Computed values

We ran r2SCAN+D3(BJ) on W2HfS6 (space group P-31m) (remark: without LO-TO splitting) and found that its highest optical phonon frequency at Γ is 377 cm⁻¹. When ZnHgS2 (space group R3m) is calculated with MACE-MPA-0 (machine-learned potential) (remark: without LO-TO splitting), the highest optical phonon frequency at Γ is 306 cm⁻¹. We ran HSE12s on Al9CuRu2 (space group P-3m1) (remark: without LO-TO splitting) and found that its highest optical phonon frequency at Γ is 425 cm⁻¹. When InY3N (space group Pm-3m) (+1.5% (001) biaxial strain) is calculated with BEEF-vdW (remark: without LO-TO splitting), the highest optical phonon frequency at Γ is 402 cm⁻¹. When Hg2Cd3Se5 (space group R3m) (+1% (10-10) biaxial strain) is calculated with Stillinger-Weber (force field) (remark: without LO-TO splitting), the highest optical phonon frequency at Γ is 252 cm⁻¹. We ran Stillinger-Weber (force field) on ZnHgCd4Se6 (space group P3m1) (remark: without LO-TO splitting) and found that its highest optical phonon frequency at Γ is 309 cm⁻¹. When Al2AsSb (space group P-4m2) (-1.2% biaxial strain in the (001) plane) is calculated with PET-OMAD-S (machine-learned potential) (remark: without LO-TO splitting), the highest optical phonon frequency at Γ is 355 cm⁻¹. We ran HSE on MoW2B2 (space group P4/mbm) (remark: without LO-TO splitting) and found that its highest optical phonon frequency at Γ is 614 cm⁻¹.